Calculated properties

r2SCAN predicts that InYLa (space group P63/mmc) has a partial DOS of La 5d states at E_F per eV and La atom of 1.13, a partial DOS of La 4f states at E_F per eV and La atom of 0.14, a partial DOS of Y 4d states at E_F per eV and Y atom of 0.98, a partial DOS of In 5s states at E_F per eV and In atom of 0.020 and a partial DOS of In 5p states at E_F per eV and In atom of 0.42.
r2SCAN gives Sn3GaIr4La2 (space group P-4m2) a reflectance (λ = 450 nm) of 48 %, a reflectance (λ = 550 nm) of 50 %, a reflectance (λ = 633 nm) of 50 % and a reflectance (λ = 650 nm) of 50 %.